Calculated properties

Task: estimate the HSE06 on r²SCAN geometries result for an O atom (bonded to 2 In and 2 Zn; 3.71 Å from the defect) at interstitial H (charge -1; as a hydroxyl; nearest metals Zn at 2.5 Å, In at 2.5 Å, Zn at 2.5 Å, In at 2.9 Å and Zn at 3.1 Å) in amorphous In-Zn oxide (In:Zn = 2:1) (remark: such values missed their lab check; a learned potential made the glass; it may ionize in a larger cell; metals trap two of the electrons, and in HSE06 such forms are almost never as stable as charge +1).
Answer: nuclear quadrupole coupling constant C_Q of ¹⁷O 2.41 MHz

Q: What does LAK on r²SCAN geometries give for an O atom (bonded to 4 Ga; to 3 Ga without the defect; 2.89 Å from the defect) at an O vacancy holding one H (charge -1; as H on metal; the missing O was bonded to 1 In and 2 Ga; nearest metals Ga at 1.7 Å, In at 1.9 Å, Ga at 2.1 Å, Ga at 3.1 Å and Ga at 3.6 Å) in amorphous In-Ga oxide (In:Ga = 1:5) (remark: such values missed their lab check; a learned potential made the glass; metals trap two of the electrons, and in HSE06 such forms are almost never as stable as charge +1)?
A: The nuclear quadrupole coupling constant C_Q of ¹⁷O is -2.65 MHz.

Q: What does LAK on r²SCAN geometries give for an O atom (bonded to 3 Ga; 2.91 Å from the defect) at an O vacancy holding one H (charge +1; as H on metal; the missing O was bonded to 3 Ga; nearest metals Ga at 1.7 Å, Ga at 1.9 Å, Ga at 2.8 Å, Ga at 2.9 Å and Ga at 3.2 Å) in non-crystalline Ga2O3 (remark: such values missed their lab check; a learned potential made the glass)?
A: The nuclear quadrupole coupling constant C_Q of ¹⁷O is 3.17 MHz.

Task: estimate the r2SCAN result for an O atom (bonded to 1 In and 2 Ga; 3.00 Å from the defect) at an O vacancy holding one H (charge +1; as H on metal; the missing O was bonded to 1 In and 2 Ga; nearest metals Ga at 1.9 Å, In at 2.2 Å, Ga at 2.3 Å, Ga at 3.1 Å and Ga at 3.7 Å) in amorphous In-Ga oxide (In:Ga = 1:2) (remark: such values missed their lab check; a learned potential made the glass).
Answer: nuclear quadrupole coupling constant C_Q of ¹⁷O 5.93 MHz and electric field gradient asymmetry parameter 0.62

Q: What does LAK on r²SCAN geometries give for an O atom (neighbours Ga at 1.93 Å (which has 4 O), In at 2.08 Å (5 O), In at 2.23 Å (6 O); 1.95 Å from the defect) at an O vacancy (charge +2; the missing O was bonded to 3 In and 1 Zn; nearest metals In at 2.1 Å, In at 2.4 Å, In at 2.7 Å, Zn at 2.8 Å and Zn at 3.4 Å) in non-crystalline In–Ga–Zn oxide with [In]:[Ga]:[Zn] = 2:1:3 (remark: such values missed their lab check; a learned potential made the glass; includes a lasting rearrangement of the glass)?
A: The nuclear quadrupole coupling constant C_Q of ¹⁷O is 4.94 MHz and the electric field gradient asymmetry parameter is 0.82.

Task: estimate the HSE06 on r²SCAN geometries result for an O atom (bonded to 4 In at 2.17 to 2.32 Å) in non-crystalline In2O3 (quenched, defect-free, sample ID 5) (remark: such values missed their lab check; a learned potential made the glass).
Answer: nuclear quadrupole coupling constant C_Q of ¹⁷O 1.95 MHz

Task: estimate the r2SCAN result for an O atom (bonded to 2 In and 1 Ga; 3.15 Å from the defect) at an O vacancy holding two H (charge +2; as one H on metal and a hydroxyl; the missing O was bonded to 1 In and 2 Ga; nearest metals Ga at 1.8 Å, Ga at 2.0 Å, In at 2.6 Å, In at 3.3 Å and In at 3.3 Å) in amorphous In-Ga oxide (In:Ga = 2:1) (remark: such values missed their lab check; a learned potential made the glass; includes a lasting rearrangement of the glass).
Answer: nuclear quadrupole coupling constant C_Q of ¹⁷O 5.15 MHz and electric field gradient asymmetry parameter 0.81

Task: estimate the r2SCAN result for an O atom (bonded to 3 In and 1 Zn at 2.11 to 2.19 Å) in amorphous In-Zn oxide (In:Zn = 5:1) (defect-free, quenched sample 6) (remark: such values missed their lab check; a learned potential made the glass).
Answer: nuclear quadrupole coupling constant C_Q of ¹⁷O 1.39 MHz and electric field gradient asymmetry parameter 0.79